{"compound": "Tl3Cu3Ta2S8", "space_group": "C2", "method": "r²SCAN", "volume per atom [Å3/atom]": 25.1}
{"compound": "K2AuP", "space_group": "Cmcm", "method": "r²SCAN", "ΔH_f [eV atom⁻¹]": -0.60}